When a C atom (bonded to 2 C and Si) of intact adsorbed SiPh(OMe)3 on hydroxylated (-111) surface of monoclinic HfO2 with 2.3 terminal and 2.3 bridging OH groups per nm² (coverage = 0.76/nm2) is calculated with PBEsol ΔSCF on r2SCAN+rVV10 geometries (remark: its lab check passed, but had no case like this), the C 1s binding energy (referenced to the vacuum level of the adsorbate-free surface, calibrated to one measured line) is 288.89 eV.
We ran PBEsol ΔSCF on r2SCAN+rVV10 geometries on a C atom (bonded to 3 H and Si; C-Si 1.86 Å; one of 2 alike) of intact adsorbed SiMe3(OEt) on dried amorphous SiO2, with strained, exposed Si and 1.4 free OH per nm² (coverage 0.69 per nm²) (remark: its lab check passed, but had no case like this; one small patch, and a learned potential made the glass; the surface is metastable, as it has a lower form) and found that its C 1s binding energy (referenced to the vacuum level of the adsorbate-free surface, calibrated to one measured line) is 290.58 eV.
We ran PBEsol ΔSCF on r2SCAN+rVV10 geometries on a C atom (bonded to 3 H and C) of gaseous butylamine (BuNH2) (isolated molecule) and found that its vacuum-referenced C 1s core-level binding energy calibrated against one experimental peak is 290.58 eV and its XPS chemical shift of C 1s vs. C bonded to 4 H in CH4(g) is -0.26 eV.
We ran PBEsol ΔSCF on r2SCAN+rVV10 geometries on a C atom (bonded to H and 2 O) of intact adsorbed HCOOH on Mo(110) with half a monolayer of O adsorbed at three-fold hollows in a (2×1) pattern (coverage = 0.89/nm2) (remark: at best metastable, as a reacted form is lower) and found that its C 1s binding energy (referenced to the Fermi level, calibrated to one measured line) is 287.34 eV.
When a C atom (in CH3; bonded to 3 H, and to Si of the surface) of reacted AlMe3 (split into C2H6Al (on Si) and CH3 (on Si)) on adsorbate-free Si(100) with buckled Si-Si dimers in a p(2×2) arrangement (coverage = 0.85/nm2) is calculated with HSE06 ΔSCF on r2SCAN+rVV10 geometries (remark: its lab check passed, but had no case like this; other products may be lower), the C 1s binding energy (referenced to the vacuum level of the adsorbate-free surface, calibrated to one measured line) is 288.91 eV.
When a C atom (in CH3S; bonded to 3 H and S) of reacted MeSH (split into CH3S (on Ru) and H (on Ru)) on bare Ru(0001) (coverage 0.99 per nm²) is calculated with RPBE ΔSCF on r2SCAN+rVV10 geometries (remark: its lab check passed, but had no case like this; other products may be lower), the C 1s binding energy (referenced to the Fermi level, calibrated to one measured line) is 284.89 eV.
We ran r2SCAN ΔSCF on r2SCAN+rVV10 geometries on a C atom (bonded to 3 H and C; one of 4 alike) of gaseous diisopropylamine (HNiPr2) (isolated molecular species) and found that its vacuum-referenced C 1s core-level binding energy calibrated against one experimental peak is 290.33 eV, its XPS chemical shift of C 1s vs. C bonded to 4 H in CH4(g) is -0.51 eV, its initial-state contribution to the C 1s core-level shift relative to C bonded to 4 H in gas-phase CH4 is 0.15 eV and its final-state component ΔE_final of the C 1s shift from C bonded to 4 H in CH4 gas is -0.66 eV.
When a C atom (in C3H8AlO2; bonded to H, O and 2 C) of the adsorbed product of the step O-AlMe(OiPr)* + H2O → O-Al(OH)(OiPr)* + CH4 (earlier: AlMe2(OiPr) monomer binds at O-H and loses Me as CH4) on hydroxylated α-Al2O3(0001) termination with 15.3 μ-OH/nm² (coverage = 0.73/nm2) is calculated with HSE06 ΔSCF on r2SCAN+rVV10 geometries (remark: its lab check passed, but had no case like this; the product may have lower forms), the C 1s binding energy (referenced to the vacuum level of the adsorbate-free surface, calibrated to one measured line) is 290.55 eV.
We ran r2SCAN ΔSCF on r2SCAN+rVV10 geometries on a C atom (bonded to 3 H and N; one of 6 alike) of intact adsorbed ZrCp(NMe2)3 on InGaZnO4 (amorphous, bare surface) (coverage = 0.86/nm2) (remark: its lab check passed, but had no case like this; one small patch, and a learned potential made the glass; at best metastable, as a reacted form is lower) and found that its C 1s binding energy (referenced to the vacuum level of the adsorbate-free surface, calibrated to one measured line) is 291.03 eV.
When a C atom (bonded to H and 2 C, and to Al of the surface) of intact adsorbed MgCp2 on pristine AlN (10-10) facet (coverage = 1.08/nm2) is calculated with PBEsol ΔSCF on r2SCAN+rVV10 geometries (remark: its lab check passed, but had no case like this; partly dissociated, with a bond stretched by over 18%), the C 1s binding energy (referenced to the vacuum level of the adsorbate-free surface, calibrated to one measured line) is 289.72 eV.
We ran PBEsol ΔSCF on r2SCAN+rVV10 geometries on a C atom (bonded to N and 2 C; 3.3 Å above the adsorbate-free surface's top heavy atom) of intact adsorbed benzotriazole on pristine TiN (100) facet (coverage = 0.86/nm2) (remark: its lab check passed, but had no case like this) and found that its C 1s binding energy (referenced to the Fermi level, calibrated to one measured line) is 286.08 eV.
We ran HSE06 ΔSCF on r2SCAN+rVV10 geometries on a C atom (bonded to 3 H and C) of intact adsorbed EtOH on adsorbate-free Ge(100) with buckled Ge-Ge dimers in a p(2×2) arrangement (coverage = 0.78/nm2) and found that its C 1s binding energy (referenced to the vacuum level of the adsorbate-free surface, calibrated to one measured line) is 290.46 eV.